Computed values

crystal, symmetry, case, theory, remark, result
wolframite-type scandium tantalate, "P2/c, no. 13", "Pb_Sc, 1/4 substitution", hybrid DFT (HSE06), -, theoretical width of the largest electronic gap close to EF 2.758 eV; theoretical electronic gap between occupied and empty levels 0.000 eV
two-layer pseudowollastonite (calcium metasilicate), -, "Cu_Ca (site 2 of 2), 1/6 substitution", hybrid DFT (HSE06), doubtful, theoretical width of the largest electronic gap close to EF 3.847 eV